Simulation summary

RPBE//rev-vdW-DF2 predicts that an adlayer of CH3CH(CH2)CH3 on Al-terminated NiAl(100) (1.0 nm² cell) (remark: not checked against measurements) has an integral formation energy per adsorbate at 1.0 nm⁻², CH$_4$(g)/H$_2$(g) references of 2.66 eV, an integral formation energy per adsorbate at 2.0 nm⁻², CH$_4$(g)/H$_2$(g) references of 2.70 eV, an integral formation energy per adsorbate at 3.0 nm⁻², CH$_4$(g)/H$_2$(g) references of 2.73 eV, an integral formation energy per adsorbate at 4.0 nm⁻², CH$_4$(g)/H$_2$(g) references of 2.92 eV and an integral formation energy per adsorbate at 5.0 nm⁻², CH$_4$(g)/H$_2$(g) references of 3.48 eV. RPBE//rev-vdW-DF2 predicts that an adlayer of EtCp on Al-terminated Ni2Al3(10-11) (lateral cell area: 1.93 nm²) (remark: not checked against measurements) has an integral formation energy per adsorbate at 0.5 nm⁻², CH$_4$(g)/H$_2$(g) references of 7.33 eV, an integral formation energy per adsorbate at 1.0 nm⁻², CH$_4$(g)/H$_2$(g) references of 7.47 eV, an integral formation energy per adsorbate at 1.6 nm⁻², CH$_4$(g)/H$_2$(g) references of 7.67 eV, an integral formation energy per adsorbate at 2.1 nm⁻², CH$_4$(g)/H$_2$(g) references of 7.75 eV, an integral formation energy per adsorbate at 2.6 nm⁻², CH$_4$(g)/H$_2$(g) references of 7.81 eV and an integral formation energy per adsorbate at 3.1 nm⁻², CH$_4$(g)/H$_2$(g) references of 8.13 eV. optB88-vdW//rev-vdW-DF2 predicts that Cl adlayer on θ-CuAl$_2$(101) (Al/Cu termination) (lateral cell area: 1.41 nm²) (remark: not checked against measurements; the surface itself rearranges; at best metastable in rev-vdW-DF2; may be far too high, as forms that rebuild the surface were set aside) has an E$_f$ per adsorbate at 11.4 nm⁻² (average, referenced to Cl$_2$(g)) of -1.97 eV. rev-vdW-DF2 gives BH(ads) on Ir(100) (lateral cell area: 1.19 nm²) an integral formation energy per adsorbate at 0.8 nm⁻², BH$_3$(g)/H$_2$(g) references of -2.65 eV, an integral formation energy per adsorbate at 2.5 nm⁻², BH$_3$(g)/H$_2$(g) references of -2.66 eV, an integral formation energy per adsorbate at 5.0 nm⁻², BH$_3$(g)/H$_2$(g) references of -2.67 eV, an integral formation energy per adsorbate at 7.6 nm⁻², BH$_3$(g)/H$_2$(g) references of -2.60 eV, an integral formation energy per adsorbate at 10.1 nm⁻², BH$_3$(g)/H$_2$(g) references of -2.45 eV and an integral formation energy per adsorbate at 13.4 nm⁻², BH$_3$(g)/H$_2$(g) references of -2.31 eV. optB88-vdW//rev-vdW-DF2 gives N(CH$_3$)$_2$ adsorbates on η2-CuAl(001) with Al/Cu termination, b < c < a axis convention (lateral cell area: 1.23 nm²) (remark: not checked against measurements; the surface itself rearranges; may be far too high, as forms that rebuild the surface were set aside) a coverage-dependent average formation energy per adsorbate, θ = 6.5 nm⁻², relative to CH$_4$, NH$_3$ and H$_2$ in the gas phase of 1.55 eV. r2SCAN+rVV10//rev-vdW-DF2 gives an adlayer of SiCl on Si/Ti-terminated Ti5Si3(0001) (1.44 nm² cell) (remark: not checked against measurements; at best metastable in rev-vdW-DF2; lies above a mixture of thinner and denser layers in rev-vdW-DF2; run without spin, with rev-vdW-DF2's change with spin added; the program warned about an electronic state) a coverage-dependent average formation energy per adsorbate, θ = 6.3 nm⁻², relative to SiH$_4$, HCl and H$_2$ in the gas phase of -1.40 eV. rev-vdW-DF2 predicts that an adlayer of C2H5 on Al/Ru-terminated RuAl(110) (1.01 nm² cell) (remark: not checked against measurements) has an integral formation energy per adsorbate at 1.0 nm⁻², CH$_4$(g)/H$_2$(g) references of 0.79 eV, an integral formation energy per adsorbate at 2.0 nm⁻², CH$_4$(g)/H$_2$(g) references of 0.76 eV, an integral formation energy per adsorbate at 3.0 nm⁻², CH$_4$(g)/H$_2$(g) references of 0.78 eV, an integral formation energy per adsorbate at 3.9 nm⁻², CH$_4$(g)/H$_2$(g) references of 0.77 eV, an integral formation energy per adsorbate at 4.9 nm⁻², CH$_4$(g)/H$_2$(g) references of 1.00 eV and an integral formation energy per adsorbate at 5.9 nm⁻², CH$_4$(g)/H$_2$(g) references of 1.11 eV.